Computed values

A (010) film of Sc2Ni2Zn (about 8 Å thick (on the ordered crystal's own axes), with Co for the outermost Ni) was studied in HSE06, where its density of states within about 0.2 eV of the Fermi level equals 0.467 states/eV per atom. the RhNi3 (0001) surface [No. 194] (6.1 Å thick layer) was studied in PBEsol, where its density of states within about 0.2 eV of the Fermi level equals 1.685 states/eV per atom, its spin polarisation near the Fermi level equals -62.85 % and its largest spin moment on one atom equals 0.922 μB.